Simulation summary

| crystal | case | experiment | method | calculated widest gap near the Fermi level [eV] | calculated gap between filled and empty levels [eV] | net spin moment of the cell [μB] | largest spin moment on one atom [μB] |
|---|---|---|---|---|---|---|---|
| post-perovskite magnesium metasilicate | substitutional Ga on the Si site (GaSi), 1/6 substitution | undoped MgSiO3 (enstatite, Pbca): band gap 8.8 eV (300 K, normal-incidence specular reflectance) | hybrid DFT (HSE06) | 5.896 | 0.000 | 1 | 0.120 |